DFT results

[PET-OMat-S (machine-learned potential)] Ti2Pb3C3Sn2 (P3m1): enthalpy of formation = 1.0 eV atom⁻¹
[GGA-PBEsol] Au2Ga3Al3 (P-4m2): enthalpy of formation = -0.1 eV atom⁻¹
[MACE-MPA-0 (machine-learned potential)] CeNiSn (P6_3/mmc): enthalpy of formation = -0.5 eV atom⁻¹
[GGA-PBE] InAlAs2 (P3m1): enthalpy of formation = -0.3 eV atom⁻¹